Computed values

- NbTe<sub>2</sub>, sheet: PBEsol+SOC DOS within ~0.2 eV of E<sub>F</sub> 1.043 states/eV per atom
- HfSnSiGeO<sub>8</sub> (space group I-4m2, No. 119): mBJ electron band mass 0.49 m_e
- SnGe4S4Se (space group R3m): rev-vdW-DF2 mean atomic volume 21.7 Å3/atom
- PbC6 (space group P6/mmm): DFT-LDA (remark: doubtful: it includes the strain energy of another functional's geometry) E<sub>form</sub> 0.40 eV per atom
- Ti<sub>2</sub>S<sub>3</sub>Se (space group P3m1, No. 156), -2.4% equibiaxial strain in (0001), other strain components zero: PBE+D3(BJ) nearest-neighbor distance averaged over all atoms 2.412 Å, minimum distance from S to its nearest neighbors 2.374 Å, first-shell S bond distance (max.) 2.401 Å
- CrP<sub>2</sub> (space group P6/mmm, No. 191): RPBE (remark: not the ground state; doubtful: it includes the strain energy of another functional's geometry) E<sub>form</sub> 0.55 eV per atom
- Mn3InN (space group Pm-3m): DFT (PBEsol) spin polarisation near the Fermi level -44.37 %, largest on-site spin moment 1.086 μ_B
- α-Sn (space group Fd-3m, No. 227): optB88-vdW (remark: doubtful) DOS within ~0.2 eV of E<sub>F</sub> 0.085 states/eV per atom
- NbMoS<sub>4</sub> (space group P-6m2, No. 187): GFN1-xTB (tight binding) (remark: doubtful: it relaxed to a cell whose proportions differ from the given one's by over 8%) DOS within ~0.2 eV of E<sub>F</sub> 0.742 states/eV per atom
- Cd<sub>3</sub>MgZn<sub>2</sub>O<sub>6</sub> (space group P31m, No. 157): DFT-LDA mean atomic volume 13.5 Å3/atom
- CuZnBiS<sub>4</sub> (space group I-4, No. 82), at 0.5 GPa: DFT-LDA (remark: doubtful) DOS within ~0.2 eV of E<sub>F</sub> 0.438 states/eV per atom
- Fe<sub>9</sub>Co<sub>5</sub>Ni<sub>2</sub> (space group P4/mmm, No. 123): DFT (PBEsol) DOS within ~0.4 eV of E<sub>F</sub> 0.942 states/eV per atom, spin polarisation near the Fermi level -60.44 %, largest on-site spin moment 2.696 μ_B
- HfGe<sub>2</sub>Si<sub>3</sub>N<sub>8</sub> (space group Pm, No. 6), -0.8% (100) biaxial strain: r2SCAN meta-GGA calculated E<sub>g</sub>^dir 3.120 eV
- BaCaTi<sub>2</sub>O<sub>6</sub> (space group Amm2, No. 38), -0.5% (001) biaxial strain: r2SCAN meta-GGA calculated E<sub>gap</sub> 2.51 eV
- IrCo<sub>3</sub> (space group P-6m2, No. 187), +2% equibiaxial strain in (0001), other strain components zero: DFT (PBE) DOS within ~0.2 eV of E<sub>F</sub> 1.222 states/eV per atom, average Fermi velocity 2.644 10⁵ m/s, spin polarisation near the Fermi level -11.18 %, largest on-site spin moment 1.774 μ_B
- Pd<sub>5</sub>CoSi<sub>2</sub>Ge (space group Pm, No. 6): MACE-MPA-0 (machine-learned potential) frequency of the lowest Γ-point optical mode (negative values denote imaginary frequencies) 74.89 cm⁻¹
- In5P3As2 (space group R3m), +1.5% uniaxial strain along [0001]: DFT (PBEsol) strain averaged over the two transverse directions -0.332 %
- Cs<sub>4</sub>SeS<sub>4</sub> (space group P-43m, No. 215), +4.5% (111) biaxial strain: PET-MAD-S 1.6 (machine-learned potential) mean atomic volume 39.7 Å3/atom
- Ga5AlP5As (space group Cm), +0.5% biaxial strain in the (001) plane: DFT-LDA harmonic average of the effective mass of holes over crystal directions 0.237 m_e, strain energy per atom 0.448 meV/atom, half-trace of the in-plane stress tensor (compression negative) 0.790 GPa
- HfSiC<sub>2</sub> (space group R3m, No. 160): PW91 (remark: doubtful: it includes the strain energy of another functional's geometry) E<sub>form</sub> -0.08 eV per atom
- Pd<sub>2</sub>Ni<sub>2</sub>GeSi<sub>3</sub> (space group Pm, No. 6), [001] axis strained by +1.5%, remaining dimensions unchanged: DFT (PBE) DOS within ~0.2 eV of E<sub>F</sub> 0.349 states/eV per atom, strain energy per atom 2.050 meV/atom, uniaxial tensile stress (negative in compression) 3.035 GPa
- Mo<sub>2</sub>Pd<sub>3</sub> (space group Cmcm, No. 63): r2SCAN meta-GGA theoretical density 11.32 g/cc, nearest-neighbor distance averaged over all atoms 2.733 Å, length of lattice vector a 13.79 Å, lattice parameter b 4.899 Å, lattice constant c 4.439 Å, mean bond length between the Mo site and its 12 nearest neighbours 2.767 Å
- half-Heusler LuNiBi: PET-OMat-S+D3(BJ) (machine-learned potential) polycrystalline longitudinal sound velocity 3.850 km/s, polycrystalline transverse sound velocity 2.295 km/s, Debye temperature (elastic) 274.3 K
- paraelectric LiNbO<sub>3</sub> (space group R-3c, No. 167), at 12 GPa: HSE06@PBE calculated E<sub>g</sub>^dir 4.760 eV; vs observed: LiNbO3 (R3c) at ambient pressure: smallest direct gap 3.9 eV (single crystal, 298 K, direct transition)